Computed values

Within SevenNet-l3i5 (machine-learned potential), MnPd$_{10}$ (C2/m) is found to have an E$_{form}$ of -0.10 eV atom⁻¹.
Fe$_5$Ni$_7$ (Cmmm) was studied in EAM (force field), where its average volume per atom equals 11.2 Å³/atom.
InAl$_2$Se$_3$ (C2/m) was studied in r2SCAN+rVV10 (remark: doubtful: it includes the strain energy of another functional's geometry), where its E$_{form}$ equals -0.73 eV atom⁻¹.
scheelite-type potassium perruthenate was studied in DFT (PBEsol), where its net spin moment equals 0.17 μB per atom.
Ni3CuAl2 (P4/mmm) was studied in DFT (r2SCAN), where its average volume per atom equals 11.4 Å³/atom.
Within DFT (r2SCAN), the Ba$_4$SbI$_5$ (100) surface (C2/m) (10.1 Å film) is found to have a surface energy σ of 0.10 J/m^2.
Within DFT (r2SCAN), CoNi$_4$Cu$_3$ (P3m1) (remark: doubtful: it includes the strain energy of another functional's geometry) is found to have an E$_{form}$ of 0.05 eV atom⁻¹.
the RbKCd$_2$As$_2$ (11$\bar{2}$0) surface (P$\bar{3}$m1) (11.3 Å film) was studied in HISS (remark: doubtful: it includes the strain energy of another functional's geometry), where its surface energy σ equals 0.48 J/m^2.